Calculated properties

[r2SCAN+U] Bi2NiPdO6 [P2_1/c, #14]: per-atom electron population of the occupied Pd(4d) states = 7.9, occupied Pd 4d band center relative to the valence band maximum = -4.14 eV, per-atom electron population of the occupied O(2p) states = 5.0, occupied O 2p band center relative to the valence band maximum = -3.36 eV
[r2SCAN+rVV10] RbCuHgCl4 [P2_1/m, #11]: per-atom electron population of the occupied Cl(3p) states = 5.6, occupied Cl 3p band center relative to the valence band maximum = -2.65 eV
[r2SCAN+rVV10] C10H7ClN4 [P-1, #2]: per-atom electron population of the occupied Cl(3p) states = 5.1, occupied Cl 3p band center relative to the valence band maximum = -3.19 eV
[r2SCAN meta-GGA] Sc3PdPt2In3 [P-62m, #189]: per-atom electron population of the occupied Sc(3d) states = 1.8, centroid of the occupied Sc 3d PDOS (EF = 0) = -2.15 eV, per-atom electron population of the occupied Pd(4d) states = 9.3, centroid of the occupied Pd 4d PDOS (EF = 0) = -3.47 eV, per-atom electron population of the occupied Pt(5d) states = 9.0, centroid of the occupied Pt 5d PDOS (EF = 0) = -3.44 eV
[r2SCAN+rVV10] Rb2KBi [P6_3/mmc, #194]: per-atom electron population of the occupied Bi(6p) states = 4.7, occupied Bi 6p band center relative to the valence band maximum = -0.34 eV
[r2SCAN meta-GGA] Fe4Co [I4/mmm, #139]: per-atom electron population of the occupied Fe(3d) states = 6.8, centroid of the occupied Fe 3d PDOS (EF = 0) = -2.52 eV, per-atom electron population of the occupied Co(3d) states = 7.8, centroid of the occupied Co 3d PDOS (EF = 0) = -2.58 eV
[r2SCAN meta-GGA] Pd4Pt7Cu [P-3m1, #164]: per-atom electron population of the occupied Pd(4d) states = 9.2, centroid of the occupied Pd 4d PDOS (EF = 0) = -2.65 eV, per-atom electron population of the occupied Pt(5d) states = 8.9, centroid of the occupied Pt 5d PDOS (EF = 0) = -3.32 eV, per-atom electron population of the occupied Cu(3d) states = 9.7, centroid of the occupied Cu 3d PDOS (EF = 0) = -2.29 eV
[r2SCAN meta-GGA] Ba6Y3Cu9O20 [Pmmm, #47]: per-atom electron population of the occupied Ba(5p) states = 5.9, centroid of the occupied Ba 5p PDOS (EF = 0) = -11.23 eV, per-atom electron population of the occupied Y(4d) states = 1.2, centroid of the occupied Y 4d PDOS (EF = 0) = -3.71 eV, per-atom electron population of the occupied Cu(3d) states = 9.2, centroid of the occupied Cu 3d PDOS (EF = 0) = -2.67 eV
[r2SCAN+rVV10] C14H16N2O2S4 [P2_1/c, #14]: per-atom electron population of the occupied N(2p) states = 3.5, occupied N 2p band center relative to the valence band maximum = -6.64 eV, per-atom electron population of the occupied S(3p) states = 4.0, occupied S 3p band center relative to the valence band maximum = -2.65 eV
[r2SCAN meta-GGA] Sc5CoIn2 [Pbam]: per-atom electron population of the occupied In(5p) states = 2.8, centroid of the occupied In 5p PDOS (EF = 0) = -1.98 eV
[r2SCAN+rVV10] C9H13NO4 [P2_1, #4]: per-atom electron population of the occupied C(2p) states = 2.6, occupied C 2p band center relative to the valence band maximum = -4.99 eV, per-atom electron population of the occupied H(1s) states = 0.6, occupied H 1s band center relative to the valence band maximum = -5.19 eV, per-atom electron population of the occupied O(2p) states = 4.4, occupied O 2p band center relative to the valence band maximum = -4.33 eV
[r2SCAN+rVV10] C30H32N6NiO4P2S4 [P-1, #2]: per-atom electron population of the occupied N(2p) states = 3.1, occupied N 2p band center relative to the valence band maximum = -5.44 eV, per-atom electron population of the occupied H(1s) states = 0.7, occupied H 1s band center relative to the valence band maximum = -6.40 eV, per-atom electron population of the occupied Ni(3d) states = 8.4, occupied Ni 3d band center relative to the valence band maximum = -2.06 eV
[r2SCAN meta-GGA] Ba2CaGa2O6 [I4/mmm, #139]: per-atom electron population of the occupied O(2p) states = 5.2, occupied O 2p band center relative to the valence band maximum = -2.05 eV
[r2SCAN+U+rVV10] MnF3·3H2O [P2_1/c, #14]: per-atom electron population of the occupied F(2p) states = 5.6, occupied F 2p band center relative to the valence band maximum = -3.92 eV
[r2SCAN meta-GGA] Cs4UO5 [I4/m, #87]: per-atom electron population of the occupied O(2p) states = 4.8, occupied O 2p band center relative to the valence band maximum = -1.62 eV
[r2SCAN meta-GGA] EuPdIn [Pnma]: per-atom electron population of the occupied Eu(5d) states = 1.6, centroid of the occupied Eu 5d PDOS (EF = 0) = -2.54 eV, per-atom electron population of the occupied Eu(4f) states = 6.8, centroid of the occupied Eu 4f PDOS (EF = 0) = -0.35 eV, per-atom electron population of the occupied Pd(4d) states = 9.3, centroid of the occupied Pd 4d PDOS (EF = 0) = -3.07 eV
[r2SCAN meta-GGA] LiAlSiO4·H2O [Pna21]: per-atom electron population of the occupied Al(3p) states = 0.7, occupied Al 3p band center relative to the valence band maximum = -3.40 eV, per-atom electron population of the occupied H(1s) states = 0.4, occupied H 1s band center relative to the valence band maximum = -6.68 eV, per-atom electron population of the occupied Si(3p) states = 0.9, occupied Si 3p band center relative to the valence band maximum = -3.89 eV
[r2SCAN meta-GGA] Ba2B2O5 [P-1, #2]: per-atom electron population of the occupied Ba(5p) states = 5.9, occupied Ba 5p band center relative to the valence band maximum = -10.46 eV, per-atom electron population of the occupied B(2p) states = 1.1, occupied B 2p band center relative to the valence band maximum = -4.08 eV, per-atom electron population of the occupied O(2p) states = 5.1, occupied O 2p band center relative to the valence band maximum = -2.28 eV
[r2SCAN meta-GGA] HoCo12B6 [R-3m, #166]: per-atom electron population of the occupied Ho(5d) states = 2.0, centroid of the occupied Ho 5d PDOS (EF = 0) = -3.04 eV, per-atom electron population of the occupied Co(3d) states = 7.8, centroid of the occupied Co 3d PDOS (EF = 0) = -2.34 eV, per-atom electron population of the occupied B(2p) states = 2.7, centroid of the occupied B 2p PDOS (EF = 0) = -4.45 eV
[r2SCAN meta-GGA] ZrPt9Sb2 [P4/mmm]: per-atom electron population of the occupied Sb(5p) states = 3.1, centroid of the occupied Sb 5p PDOS (EF = 0) = -5.17 eV
[r2SCAN meta-GGA] La5Pd2Al3 [Cmcm]: per-atom electron population of the occupied Al(3p) states = 2.1, centroid of the occupied Al 3p PDOS (EF = 0) = -1.51 eV
[r2SCAN meta-GGA] Cs2Sb2OF10 [P2/c, #13]: per-atom electron population of the occupied Cs(5p) states = 6.0, occupied Cs 5p band center relative to the valence band maximum = -4.29 eV, per-atom electron population of the occupied Sb(5s) states = 0.6, occupied Sb 5s band center relative to the valence band maximum = -7.41 eV, per-atom electron population of the occupied Sb(5p) states = 0.9, occupied Sb 5p band center relative to the valence band maximum = -4.15 eV
[r2SCAN+rVV10] BaAgN [C2/m, #12]: per-atom electron population of the occupied Ag(4d) states = 9.9, centroid of the occupied Ag 4d PDOS (EF = 0) = -5.08 eV, per-atom electron population of the occupied Ba(5p) states = 6.0, centroid of the occupied Ba 5p PDOS (EF = 0) = -13.93 eV, per-atom electron population of the occupied N(2p) states = 3.7, centroid of the occupied N 2p PDOS (EF = 0) = -5.48 eV
[r2SCAN meta-GGA] Ba2AgGa7 [P-4m2, #115]: per-atom electron population of the occupied Ba(5p) states = 5.9, centroid of the occupied Ba 5p PDOS (EF = 0) = -13.52 eV, per-atom electron population of the occupied Ag(4d) states = 9.8, centroid of the occupied Ag 4d PDOS (EF = 0) = -5.02 eV, per-atom electron population of the occupied Ga(4s) states = 1.2, centroid of the occupied Ga 4s PDOS (EF = 0) = -6.27 eV
[r2SCAN meta-GGA] LiTlTiO3 [Cmcm, #63]: per-atom electron population of the occupied O(2p) states = 4.9, occupied O 2p band center relative to the valence band maximum = -2.68 eV
[r2SCAN meta-GGA] Zr4GaC2S [P-6m2, #187]: per-atom electron population of the occupied C(2p) states = 3.3, centroid of the occupied C 2p PDOS (EF = 0) = -3.26 eV, per-atom electron population of the occupied S(3p) states = 4.6, centroid of the occupied S 3p PDOS (EF = 0) = -5.04 eV
[r2SCAN meta-GGA] SrCo6Ga12 [R-3m, #166]: per-atom electron population of the occupied Co(3d) states = 8.0, centroid of the occupied Co 3d PDOS (EF = 0) = -1.62 eV, per-atom electron population of the occupied Ga(4s) states = 1.1, centroid of the occupied Ga 4s PDOS (EF = 0) = -6.44 eV, per-atom electron population of the occupied Ga(4p) states = 2.2, centroid of the occupied Ga 4p PDOS (EF = 0) = -3.72 eV
[r2SCAN meta-GGA] NaRu(PO4)2 [R-3, #148]: per-atom electron population of the occupied Ru(4d) states = 5.6, occupied Ru 4d band center relative to the valence band maximum = -4.36 eV, per-atom electron population of the occupied P(3p) states = 1.1, occupied P 3p band center relative to the valence band maximum = -5.33 eV, per-atom electron population of the occupied O(2p) states = 4.9, occupied O 2p band center relative to the valence band maximum = -3.30 eV
[r2SCAN meta-GGA] LaRhIn [C2/m]: per-atom electron population of the occupied In(5s) states = 1.1, centroid of the occupied In 5s PDOS (EF = 0) = -5.75 eV, per-atom electron population of the occupied In(5p) states = 2.1, centroid of the occupied In 5p PDOS (EF = 0) = -2.06 eV
[r2SCAN meta-GGA] Ti2Pt4Cu3 [C2/m, #12]: per-atom electron population of the occupied Ti(3d) states = 2.8, centroid of the occupied Ti 3d PDOS (EF = 0) = -2.66 eV, per-atom electron population of the occupied Pt(5d) states = 9.0, centroid of the occupied Pt 5d PDOS (EF = 0) = -3.82 eV, per-atom electron population of the occupied Cu(3d) states = 9.7, centroid of the occupied Cu 3d PDOS (EF = 0) = -2.88 eV
[r2SCAN+rVV10] C5H9ClI5N5O [P-1, #2]: per-atom electron population of the occupied N(2p) states = 3.3, occupied N 2p band center relative to the valence band maximum = -6.58 eV, per-atom electron population of the occupied I(5p) states = 5.1, occupied I 5p band center relative to the valence band maximum = -1.59 eV, per-atom electron population of the occupied Cl(3p) states = 5.7, occupied Cl 3p band center relative to the valence band maximum = -1.67 eV
[r2SCAN meta-GGA] Lu5Ge3 [P6_3/mcm, #193]: per-atom electron population of the occupied Lu(5d) states = 2.1, centroid of the occupied Lu 5d PDOS (EF = 0) = -2.38 eV, per-atom electron population of the occupied Lu(4f) states = 14, centroid of the occupied Lu 4f PDOS (EF = 0) = -5.11 eV, per-atom electron population of the occupied Ge(4s) states = 1.3, centroid of the occupied Ge 4s PDOS (EF = 0) = -8.79 eV